Calculated properties

[HSE06 on r2SCAN geometries] underdense amorphous InGaZnO₄ of density 5.24 g/cm³, O atom (bonded to 2 In and 2 Zn at 1.99 to 2.25 Å), quenched structure 5, no defects (remark: such values missed their lab check; a learned potential made the glass): quadrupole coupling C_Q of ¹⁷O = -1.96 MHz